Simulation summary

Task: estimate the GGA-PBEsol result for orthorhombic Cs₂ZnCl₂F₃ (Cmmm) (remark: doubtful: the cell and its end members may not have kept one structure).
Answer: energy of mixing from Cs2ZnF5 and Cs2ZnCl5 in the P4/mmm structure -40.10 meV/atom